First-principles data

GGA-PBEsol predicts that a Cd atom occupying a Zn lattice site (site 1 of 3) in Sr2Pt3Zn4In (space group C222, no. 21) (1 in 12) has an average DOS within approximately ±0.4 eV of the Fermi level of 0.400 states/eV per atom. r2SCAN+rVV10 gives the (1 1 0) facet of MgSc2Fe (space group P4/mmm, no. 123) (11.0 Å film) an average DOS within approximately ±0.2 eV of the Fermi level of 0.929 states/eV per atom. r²SCAN gives La4Ru4SnGeSi2 (space group I4mm) a theoretical density of 7.371 g/cm³, an average nearest-neighbour interatomic distance of 2.688 angstrom, an a-axis length of 6.163 angstrom, a unit cell dimension c of 14.32 angstrom, an average nearest-neighbor distance around Ge (CN = 4) of 2.525 angstrom and an average nearest-neighbor distance around Sn (CN = 4) of 2.664 angstrom. LDA predicts that B1 YBi has a cell volume per atom of 29.5 A^3/atom. GGA-PBEsol predicts that the (0 1 0) facet of double perovskite Ca2FeOsO6 (space group P21/c, no. 14) (8.3 Å film) (remark: doubtful) has a work function Φ of 4.65 eV. r2SCAN+rVV10 gives the (10-10) facet of Ni2H (space group P-3m1, no. 164) (10.9 Å film) a work function Φ of 4.15 eV. N12 gives the (010) surface of WMoGe2Si2 (space group Amm2) (6.9 Å film) a work function Φ of 4.08 eV. BEEF-vdW predicts that Mg substituting for Ti in ZrTi6Sb6 (space group P6/mmm) (1 in 12) has an average DOS within approximately ±0.4 eV of the Fermi level of 0.600 states/eV per atom. HSE06 gives neutral antisite In on the Zn sublattice in ScInZnSe3 (space group Cmcm, no. 63) (36-atom cell, from the pure elements) (remark: doubtful: it includes the strain energy of another functional's geometry) an E_form of 1.97 eV. r²SCAN predicts that a neutral Ti self-interstitial in Ti4P3 (space group I-43d, no. 220) (28-atom cell) has an average DOS within approximately ±0.4 eV of the Fermi level of 0.621 states/eV per atom. HSE06+D3(BJ) gives neutral F in an interstitial position in Sn2GeS2Se4 (space group P3m1, no. 156) (36-atom cell) a theoretical maximum gap around the Fermi energy of 0.239 eV and a theoretical HOMO-LUMO gap of 0.000 eV. HSE06 gives the (0 0 1) facet of Ta2Mo2C3 (space group C2/m, no. 12) (15.6 Å film) (remark: doubtful: it includes the strain energy of another functional's geometry) a surface energy of 2.47 J/m2. MACE-MPA-0 (machine-learned potential) gives a Si atom occupying a Sb lattice site in InSbTe2 (space group P4/mmm, no. 123) (1 in 8) a substitution energy E_sub of 0.50 eV. r²SCAN gives the (0 1 0) facet of Sc4NS (space group C2/m, no. 12) (5.0 Å film) a theoretical E_gap of 0.00 eV. HISS gives the (10-10) facet of Y3Rh2NiIn3 (space group P-62m, no. 189) (19.3 Å film) an average DOS within approximately ±0.2 eV of the Fermi level of 0.472 states/eV per atom. GGA-PBEsol gives YNiAu (space group P21/c, no. 14) an average DOS within approximately ±0.4 eV of the Fermi level of 0.658 states/eV per atom, a polycrystalline shear modulus in the Voigt-Reuss-Hill approximation of 36.07 GPa, an aggregate Young's modulus Y (VRH) of 98.25 GPa, a Hill-averaged Poisson ratio of 0.362, an isotropic aggregate VP of 3.982 km/s and a transverse wave speed cT in a polycrystalline solid of 1.853 km/s.